Calculated properties

formula & symmetry & system & functional & remark & result \\
\hline
theta-Al$_{2}$Cu & - & substitutional vanadium on the copper site, 12.5% V & r2SCAN meta-GGA & - & a 6.042 Å; unit-cell edge length c 4.806 Å; ⟨d⟩ from the doped site to its 10 NNs 2.566 Å; change in cell volume per atom 1.547 % \\
Cu$_{8}$Si & I4/mmm & - & r2SCAN meta-GGA & - & volume per atom 11.5 A^3/atom \\
SrInB$_{2}$O$_{6}$ & R-3 & - & HSE06 hybrid DFT & - & density of states within about 0.4 eV of the Fermi energy 0.361 states/eV per atom \\
YCuF$_{6}$ & R-3 & point defect Cd$_{\mathrm{Cu}}$, 1 in 4 & HSE06 hybrid DFT & doubtful: it includes the strain energy of another functional's geometry & ΔE$_{sub}$ 0.93 eV \\
HfTaC$_{2}$ & R-3m & point defect Va$_{\mathrm{Ta}}$ (q = 0), 28-atom cell & rSCAN & - & density of states within about 0.4 eV of the Fermi energy 0.203 states/eV per atom \\
MgCr$_{5}$S$_{8}$ & I-4m2 & - & DFT-LDA & - & density of states within about 0.4 eV of the Fermi energy 0.326 states/eV per atom; spin polarization ratio near the Fermi energy 93.23 %; largest on-site spin moment 3.821 Bohr magnetons \\
Zr$_{4}$PtIn$_{3}$ & P4/mmm & - & r2SCAN+D3(BJ)+SOC & - & density of states within about 0.4 eV of the Fermi energy 0.692 states/eV per atom \\
InGa4PSb4 & R3m & neutral In-on-Sb antisite (site 2 of 4), 30-atom cell & HISS & - & density of states within about 0.4 eV of the Fermi energy 0.178 states/eV per atom \\
BaAlGa$_{3}$O$_{7}$ & P6$_{3}$ & - & MACE-MPA-0 (machine-learned potential) & - & volume per atom 12.9 A^3/atom \\
VMn$_{2}$Zn & P4/mmm & - & r2SCAN meta-GGA & doubtful & formation enthalpy -0.21 eV atom⁻¹ \\
IrIn$_{2}$BiO$_{8}$ & Cmmm & (010) surface, 3.5 Å film & r2SCAN+rVV10 & not the ground state; doubtful: it includes the strain energy of another functional's geometry & surface energy 0.95 J m⁻² \\
CaRu$_{2}$C$_{2}$ & I4/mmm & - & r2SCAN meta-GGA & - & volume per atom 14.2 A^3/atom \\